Within r2SCAN, MoPd<sub>4</sub> (space group I4/mmm) is found to have a density ρ of 11.59 g/cc, a mean nearest-neighbor separation of 2.737 Å, a lattice constant a of 2.743 Å, a c lattice constant of 19.87 Å and an average of the 12 shortest interatomic distances from the Pd site of 2.773 Å.
Mg<sub>5</sub>SnS<sub>5</sub>Se (space group Pm) was studied in PBEsol, where its density ρ equals 3.487 g/cc, its mean nearest-neighbor separation equals 2.615 Å, its lattice constant a equals 6.532 Å, its unit-cell parameter b equals 3.765 Å, its c lattice constant equals 9.287 Å and its conventional-cell β equals 90.42 degrees.
Rb<sub>2</sub>LaInO<sub>4</sub> (space group P2/m) was studied in r2SCAN, where its density ρ equals 5.746 g/cc, its mean nearest-neighbor separation equals 2.452 Å, its lattice constant a equals 6.075 Å, its unit-cell parameter b equals 3.566 Å, its c lattice constant equals 6.843 Å and its conventional-cell β equals 107.7 degrees.
Within HSE06, HgAlNO (space group Pmma) is found to have a density ρ of 6.716 g/cc, a mean nearest-neighbor separation of 1.861 Å, a lattice constant a of 6.242 Å, a unit-cell parameter b of 3.269 Å, a c lattice constant of 6.243 Å and an average of the 4 shortest interatomic distances from the Hg site of 2.581 Å.